Computed values

Crystal; Case; Theory; Remark; Result
Nb segregated at the Σ3 (112)[1-10] symmetric tilt grain boundary in fcc Rh; one solute atom per 0.71 nm²; GGA-PBEsol; only its sign in r2SCAN was checked against measurements; Rice-Wang embrittlement energy per solute atom, signed negative for embrittlers and positive for cohesion enhancers, solute not redistributed after cleavage 0.07 eV
B substituting for Si at the coincidence interface of Si-terminated NiSi2(111) with N-terminated TiN(111); one solute atom per 0.88 nm², matched at 7:12 surface cells, rotated by 10.9°, TiN strained by -2.8% and -2.8%; RPBE; "the same calculation in r2SCAN missed its lab check; an idealized interface, with no sites tried inside the TiN; the conductor would break within itself first; the fracture surfaces are metastable"; Rice-Wang ΔW_sep per solute, solute retained on the cleaved NiSi2 surface (< 0 embrittling) 0.01 eV
interstitial N at the coincidence interface of B20 CoSi(001) with bcc Ta(110); one solute atom per 1.15 nm², matched at 6:15 surface cells, rotated by 1°, Ta strained by 2.7% and -3.2%; RPBE; "the same calculation in r2SCAN missed its lab check; an idealized interface, with no sites tried inside the Ta; the interface was relaxed in a higher electronic state; the host has moments that may be an artifact; the conductor would break within itself first"; Rice-Wang change in work of separation per solute atom, solute on the Ta fracture surface (negative if embrittling) -0.88 eV
F at the Σ11 (113)[1-10] symmetric tilt grain boundary of fcc Au; one solute atom per 0.71 nm²; r²SCAN; only its sign was checked against measurements; "Rice-Wang embrittlement energy per solute atom, signed negative for embrittlers and positive for cohesion enhancers, solute not redistributed after cleavage -0.68 eV; change in work of separation per area, solute retained at the site exposed by cleavage -0.15 J m⁻²"
bcc Mo Σ13 (431)[-111] symmetric tilt grain boundary containing Pd; one solute atom per 1.01 nm²; GGA-PBEsol; only its sign in r2SCAN was checked against measurements; Rice-Wang embrittlement energy per solute atom, signed negative for embrittlers and positive for cohesion enhancers, solute not redistributed after cleavage -0.78 eV
nickel at the coincidence-lattice interface of rhodium (111) with the nitrogen-terminated (0001) face of WC-type TaN; one solute atom per 1.00 nm², matched at 16:13 surface cells, rotated by 13.9°, TaN strained by 1.5% and 1.5%; GGA-PBEsol; "the same calculation in r2SCAN missed its lab check; an idealized interface, with no sites tried inside the TaN; the fracture surfaces are metastable"; Rice-Wang change in work of separation per solute atom, solute on the Rh fracture surface (negative if embrittling) 0.35 eV
substitutional Mn on the Si sublattice at the (211) twin boundary in C11b MoSi2; one solute atom per 0.85 nm²; r²SCAN; not checked against measurements; "Rice-Wang embrittlement energy per solute atom, signed negative for embrittlers and positive for cohesion enhancers, solute not redistributed after cleavage 0.65 eV; change in work of separation per area, solute retained at the site exposed by cleavage 0.12 J m⁻²; surface segregation energy from a substitutional site in bulk MoSi2, solute left at its as-cleaved site (negative if bound) -0.79 eV"
Pd at the Ir(111)/TiN(111) coincidence interface with Ti-terminated TiN; one solute atom per 1.02 nm², matched at 16:13 surface cells, rotated by 13.9°, TiN strained by 0.8% and 0.8%; RPBE; "the same calculation in r2SCAN missed its lab check; an idealized interface, with no sites tried inside the TiN; the conductor would break within itself first"; Rice-Wang change in work of separation per solute atom, solute on the Ir fracture surface (negative if embrittling) -0.32 eV
Σ3 (111)[1-10] symmetric tilt CSL boundary in CsCl-type IrAl with Ir substituted by Mo; one solute atom per 0.62 nm²; RPBE; "not checked against measurements; the fracture surfaces are metastable"; ΔW_sep per solute atom (Rice-Wang), solute at the most stable site of either fracture surface, negative for embrittlement -0.75 eV
S_Ni at the Si-terminated NiSi2(111)/Si-terminated 3C-SiC(111) coincidence interface; one solute atom per 1.13 nm², matched at 9:13 surface cells, rotated by 13.9°, SiC strained by 2.9% and 2.9%; RPBE; "the same calculation in r2SCAN missed its lab check; an idealized interface, with no sites tried inside the SiC; the conductor would break within itself first; includes a transfer of charge that parted faces wouldn't have"; Rice-Wang ΔW_sep per solute, solute retained on the cleaved SiC surface (< 0 embrittling) -2.11 eV
Si→Mn substitution at the coincident-site-lattice interface of C54 TiSi2(001) and TiN(111) with Ti termination; one solute atom per 1.38 nm², matched at 7:19 surface cells, rotated by 4.2°, TiN strained by -3.1% and -3.6%, with a the shortest axis and c the longest; r²SCAN; "this method missed its lab check; an idealized interface, with no sites tried inside the TiN; may depend strongly on the coverage; the host has moments that may be an artifact; the interface was relaxed in a higher electronic state; the conductor would break within itself first"; "Rice-Wang ΔW_sep per solute, solute retained on the cleaved TiN surface (< 0 embrittling) 0.79 eV; ΔW_sep/A, solute on the TiN fracture surface 0.09 J m⁻²"
Ru substituting for Ti at the coincidence interface of C54 TiSi2(001) with Ru(0001); one solute atom per 0.79 nm², matched at 1:3 surface cells, rotated by 29.9°, Ru strained by 2% and 1.4%, with a the shortest axis and c the longest; r²SCAN; "this method missed its lab check; an idealized interface, with no sites tried inside the Ru; the conductor would break within itself first"; "Rice-Wang change in work of separation per solute atom, solute on the Ru fracture surface (negative if embrittling) 2.81 eV; areal change in interface separation energy caused by the solute, solute left on the Ru surface 0.57 J m⁻²"
S at a Σ = 7 (0001) twist boundary in hcp Ru; one solute atom per 1.33 nm²; GGA-PBEsol; only its sign in r2SCAN was checked against measurements; ΔW_sep per solute atom (Rice-Wang), solute at the most stable site of either fracture surface, negative for embrittlement -3.12 eV
Si substituting for Hf at the (011) twin boundary in monoclinic HfO2; charge 0, one solute atom per 1.13 nm²; DD-PBE0; "not checked against measurements; the cut leaves faces that lie above the crystal's plain ones"; ΔW_sep per solute atom (Rice-Wang), solute at the most stable site of either fracture surface, negative for embrittlement -0.15 eV
Hf at the Σ11 (113)[1-10] symmetric tilt grain boundary in fcc Cu; one solute atom per 0.85 nm²; GGA-PBEsol; only its sign in r2SCAN was checked against measurements; Rice-Wang embrittlement energy per solute atom, signed negative for embrittlers and positive for cohesion enhancers, solute not redistributed after cleavage 0.55 eV
Ti in place of Ru at the RuAl(110) / 3C-SiC(111) (Si-terminated) coincidence interface; one solute atom per 1.64 nm², matched at 13:20 surface cells, rotated by 16.1°, SiC strained by 0.8% and -1.3%; r²SCAN; "this method missed its lab check; an idealized interface, with no sites tried inside the SiC; the host has moments that may be an artifact; includes a transfer of charge that parted faces wouldn't have"; "Rice-Wang ΔW_sep per solute, solute retained on the cleaved SiC surface (< 0 embrittling) 0.80 eV; ΔW_sep/A, solute on the SiC fracture surface 0.08 J m⁻²"